DFT results

Measurements on the (110) surface of GaP (F-43m) find a surface energy of 0.94 J/m² ((110) face, fracture energy, fracture experiments). When a (110) slab of 3C-GaP (15.6-Å-thick slab) is calculated with PBE, the surface energy per unit area is 0.8 J/m2.

When a (100) slab of SnSiO<sub>4</sub> [No. 31] (4.5-Å-thick slab) is calculated with MACE-MPA-0 (machine-learned potential), the surface energy per unit area is 1.3 J/m2.

We ran MACE-MPA-0 (machine-learned potential) on Hf<sub>2</sub>TiSiO<sub>8</sub> [No. 6] and found that its enthalpy of formation is -3.2 eV/atom.

When Pd<sub>5</sub>Ni [No. 164] is calculated with PBE, the volume per atom is 15 Å3/atom.

We ran r²SCAN+D3(BJ) on a Te substitutional on S in 1T-VS<sub>2</sub> (site fraction 1/18) and found that its D(E) averaged from about 0.4 eV below to about 0.4 eV above E<sub>F</sub> is 0.612 states/eV per atom.

When HfSnSiGeO<sub>8</sub> [No. 35] is calculated with r²SCAN, the volume per atom is 10 Å3/atom.

We ran HSE06@PBE on a (100) slab of CdZn<sub>2</sub>S<sub>2</sub>Se [No. 44] (8.0-Å-thick slab) and found that its electron affinity is 3.8 eV.

When a (001)-cut slab of Mg<sub>2</sub>ZnO<sub>3</sub> (~9 Å slab cut parallel to {110} of the cubic parent structure, with Cd occupying the outermost Mg sites) is calculated with PBE+rVV10L, the ionization potential is 4.5 eV.

When neutral O in an interstitial position in Al<sub>3</sub>InN<sub>4</sub> [No. 221] (32-atom cell, chemical potentials of the pure elements) is calculated with LDA, the E<sub>form</sub> is -0.7 eV.

When ScBi<sub>2</sub>FeO<sub>6</sub> [No. 146] is calculated with r²SCAN (remark: not the ground state), the volume per atom is 13 Å3/atom.

We ran PET-OMat-S (machine-learned potential) on neutral B in an interstitial position in δ-MoN [No. 186] (in the molybdenum-rich limit, using a cell of 32 atoms) and found that its E<sub>form</sub> is 3.4 eV.

When Al<sub>3</sub>GaP<sub>4</sub> [No. 8] is calculated with PBE, the theoretical minimum direct band gap is 1.739 eV.